DFT results

Task: estimate the DFT (r2SCAN) result for the F–vacancy pair moving on the N sublattice in BN [F-43m] (path: the lowest for long-range travel, charge +3) (remark: the pair may not be bound; a rival form or path lies close; not checked against measurements).
Answer: pressure derivative of the migration barrier, dE_m/dP 3.4 Å3, biaxial strain sensitivity of the activation energy for migration, (001) plane, tension positive, signed minimum over orientations -357 meV/%, dE_m/dε for in-plane biaxial strain, (001) plane (ε > 0 in tension, max. over orientations) 46 meV/%, minimum strain derivative of the migration barrier over orientations, uniaxial stress along [110] (tensile strain positive) -353 meV/% and max. dE_m/dε over orientations (uniaxial stress ∥ [110], tensile ε > 0) 55 meV/%

Q: What does hybrid DFT (HSE06) give for the P–vacancy pair moving on the Si sublattice in zinc-blende SiC (path: the lowest for long-range travel, charge 0) (remark: a rival form or path lies close; not checked against measurements)?
A: The pressure derivative of the migration barrier, dE_m/dP is 9.0 Å3, the biaxial strain sensitivity of the activation energy for migration, (001) plane, tension positive, signed minimum over orientations is -270 meV/%, the dE_m/dε for in-plane biaxial strain, (001) plane (ε > 0 in tension, max. over orientations) is 21 meV/%, the minimum strain derivative of the migration barrier over orientations, uniaxial stress along [110] (tensile strain positive) is -143 meV/% and the max. dE_m/dε over orientations (uniaxial stress ∥ [110], tensile ε > 0) is 68 meV/%.

Task: estimate the DD-r²SCAN result for the N–vacancy pair moving on the P sublattice in InP (path: the lowest for long-range travel, charge -1) (remark: a rival form or path lies close; the same calculation in r2SCAN missed its lab check).
Answer: pressure derivative of the migration barrier, dE_m/dP 9.0 Å3, biaxial strain sensitivity of the activation energy for migration, (001) plane, tension positive, signed minimum over orientations -180 meV/%, dE_m/dε for in-plane biaxial strain, (001) plane (ε > 0 in tension, max. over orientations) 52 meV/%, minimum strain derivative of the migration barrier over orientations, uniaxial stress along [110] (tensile strain positive) -119 meV/% and max. dE_m/dε over orientations (uniaxial stress ∥ [110], tensile ε > 0) 82 meV/%

Q: What does RPBE give for the In–vacancy pair moving on the Au sublattice in Au (path: the lowest for long-range travel) (remark: a rival form or path lies close; the same calculation in PBEsol missed its lab check)?
A: The pressure derivative of the migration barrier, dE_m/dP is 3.3 Å3, the biaxial strain sensitivity of the activation energy for migration, (111) plane, tension positive, signed minimum over orientations is -15 meV/%, the dE_m/dε for in-plane biaxial strain, (111) plane (ε > 0 in tension, max. over orientations) is -14 meV/%, the minimum strain derivative of the migration barrier over orientations, uniaxial stress along [100] (tensile strain positive) is -40 meV/% and the max. dE_m/dε over orientations (uniaxial stress ∥ [100], tensile ε > 0) is 19 meV/%.

Task: estimate the hybrid DFT (HSE06) result for the Cl–vacancy pair moving on the O sublattice in argutite (GeO2) (path: the lowest for long-range travel, charge +3) (remark: the pair may not be bound; a rival form or path lies close; not checked against measurements).
Answer: pressure derivative of the migration barrier, dE_m/dP 2.0 Å3, rate of change of the diffusion barrier with equibiaxial tensile strain in the (001) plane -27 meV/%, minimum strain derivative of the migration barrier over orientations, uniaxial stress along [100] (tensile strain positive) -43 meV/% and max. dE_m/dε over orientations (uniaxial stress ∥ [100], tensile ε > 0) 28 meV/%

Task: estimate the DFT (r2SCAN) result for Sb migration by the vacancy mechanism in C [Fd-3m] (path: the lowest for long-range travel, on C's site, paired with a vacancy of C, charge -1) (remark: depends on the cell's size; this method missed its lab check).
Answer: pressure derivative of the migration barrier, dE_m/dP 6.0 Å3, biaxial strain sensitivity of the activation energy for migration, (001) plane, tension positive, signed minimum over orientations -501 meV/%, dE_m/dε for in-plane biaxial strain, (001) plane (ε > 0 in tension, max. over orientations) 96 meV/%, minimum strain derivative of the migration barrier over orientations, uniaxial stress along [110] (tensile strain positive) -247 meV/% and max. dE_m/dε over orientations (uniaxial stress ∥ [110], tensile ε > 0) 336 meV/%

Q: What does DFT (r2SCAN) give for Ag_i diffusion in rhombohedral LaAlO3 [R-3c] (path: the lowest for long-range travel, charge +2) (remark: rough, as the host's stress is far from linear; depends on the cell's size; not checked against measurements)?
A: The pressure derivative of the migration barrier, dE_m/dP is 4.9 Å3.

Q: What does hybrid DFT (HSE06) give for Co_i diffusion in hafnon (HfSiO4) (path: the lowest for long-range travel along one line, charge 0) (remark: a rival form or path lies close; not checked against measurements)?
A: The pressure derivative of the migration barrier, dE_m/dP is 0.4 Å3.

Task: estimate the hybrid DFT (HSE06) result for S_i diffusion in MgO (path: the lowest for long-range travel, charge 0) (remark: a rival form or path lies close; not checked against measurements).
Answer: pressure derivative of the migration barrier, dE_m/dP -0.2 Å3, biaxial strain sensitivity of the activation energy for migration, (001) plane, tension positive, signed minimum over orientations -153 meV/%, dE_m/dε for in-plane biaxial strain, (001) plane (ε > 0 in tension, max. over orientations) 81 meV/%, minimum strain derivative of the migration barrier over orientations, uniaxial stress along [110] (tensile strain positive) -157 meV/% and max. dE_m/dε over orientations (uniaxial stress ∥ [110], tensile ε > 0) 39 meV/%

Task: estimate the DFT (PBEsol) result for F migration by the vacancy mechanism in wurtzite BeO [P63mc] (path: the lowest for long-range travel within one plane, on O's site, paired with a vacancy of O, charge +1) (remark: a rival form or path lies close; not checked against measurements).
Answer: pressure derivative of the migration barrier, dE_m/dP 3.8 Å3, rate of change of the diffusion barrier with equibiaxial tensile strain in the (001) plane -103 meV/%, minimum strain derivative of the migration barrier over orientations, uniaxial stress along [100] (tensile strain positive) -59 meV/% and max. dE_m/dε over orientations (uniaxial stress ∥ [100], tensile ε > 0) 3 meV/%

Task: estimate the RPBE result for Ag migration by the vacancy mechanism in Pt [Fm-3m] (path: the lowest for long-range travel, on Pt's site, paired with a vacancy of Pt) (remark: a rival form or path lies close; the same calculation in PBEsol missed its lab check).
Answer: pressure derivative of the migration barrier, dE_m/dP 2.7 Å3, biaxial strain sensitivity of the activation energy for migration, (111) plane, tension positive, signed minimum over orientations -54 meV/%, dE_m/dε for in-plane biaxial strain, (111) plane (ε > 0 in tension, max. over orientations) -4 meV/%, minimum strain derivative of the migration barrier over orientations, uniaxial stress along [100] (tensile strain positive) -82 meV/% and max. dE_m/dε over orientations (uniaxial stress ∥ [100], tensile ε > 0) 43 meV/%

Q: What does DFT (r2SCAN) give for Pt_i diffusion in hexagonal La2O3 (path: the lowest for long-range travel within one plane, charge +2) (remark: a rival form or path lies close; not checked against measurements)?
A: The pressure derivative of the migration barrier, dE_m/dP is 2.9 Å3, the rate of change of the diffusion barrier with equibiaxial tensile strain in the (001) plane is 10 meV/%, the minimum strain derivative of the migration barrier over orientations, uniaxial stress along [100] (tensile strain positive) is -35 meV/% and the max. dE_m/dε over orientations (uniaxial stress ∥ [100], tensile ε > 0) is 49 meV/%.